Computed values

Calculations on Ca₃LaSe₄ (Cmmm) (uniaxially strained by -1.5% along [010]) with r2SCAN meta-GGA yield a largest La–ligand distance in the first coordination shell of 3.037 Å and a mean transverse strain ε_trans of 0.206 %.